First-principles data

Ni (nickel) [Fm-3m, cubic], Cd impurity on the (111) surface, unreconstructed, with the B step (close-packed, with a triangular microfacet), on the vicinal (332) surface with terraces 11.3 Å wide, one Cd per 7.3 Å of step, with Cd in place of a top-layer Ni atom at the step's foot / RPBE on rescaled PBEsol geometries / magnetic moment of Cd 0.0 μB